Computed values

SnO2 (P3121), (0001) surface, 6.3 Å film by r²SCAN (remark: doubtful: it includes the strain energy of another functional's geometry) → surface energy γ 1.02 J/m²
zincospiroffite (Zn₂Te₃O₈), (001) slab, 11.5 Å film by PBEsol → surface energy γ 0.41 J/m²
TiNbC (P3m1, trigonal), (112̄0) slab, 4.6 Å film by PET-OMAD-S (machine-learned potential) → surface energy γ 2.91 J/m²
CdZnO2 (R3m), (11-20) surface, 3.4 Å film by PBE → surface energy γ 0.52 J/m²
MnFeNi₂ (I4̄m2, tetragonal), (100) slab, 5.3 Å film by PBE → surface energy γ 2.09 J/m²
cubic LuH₂, (110) slab, 3.5 Å film by PBE → surface energy γ 1.15 J/m²
CoPd₂Ni₃ (Amm2, orthorhombic), (010) slab, 7.5 Å film by WC (remark: doubtful: it includes the strain energy of another functional's geometry) → surface energy γ 2.41 J/m²
wurtzite GaP (P63mc), (10-10) surface, 9.9 Å film by LDA → surface energy γ 0.85 J/m²; vs expt.: GaP (F-43m): surface energy 1.5 J/m² (single crystal, (110) face, indentation bend fracture)